| compound | system | functional | site spin magnetisation (Voronoi-cell integration) [electrons] |
|---|---|---|---|
| baddeleyite-type hafnia | Ti_Hf–S_O pair, charge -1, spin 1/2, on the O site with 3 Hf at a mean 2.08 Å, about C1 symmetry, nucleus: Hf with 7 O at 2.04 to 2.25 Å, 3.24 Å from the atom with the most spin | PBEsol on HSE06 geometries | 0.011 |